ordered GaSe₀.₈₇₅S₀.₁₂₅ [P3m1, no. 156], ε_biax = -2.4% in the (0001) plane by PBE+D3(BJ) (remark: doubtful) => energy relative to the unstrained cell 10.86 meV/atom
ZrGeSi₂O₈ [C2, no. 5] by DFT-PBEsol (remark: doubtful) => hole mass (harmonic mean over directions) 3.421 m_e